According to HSE06 ΔSCF on r2SCAN geometries, an O interstitial in monoclinic InGaZnO<sub>4</sub> (space group P2/m, monoclinic) (Ga and Zn ordered in rows, charge 0, on the O site with 1 Ga at 1.94 Å and 3 In at 2.21 to 2.23 Å, atom: O with 1 O at 1.45 Å, 1 Ga at 1.90 Å and 1 In at 2.17 Å, part of the defect) (remark: such values missed their lab check) has an O 1s core-level binding energy shift relative to the average over O sites in the perfect crystal of 1.84 eV.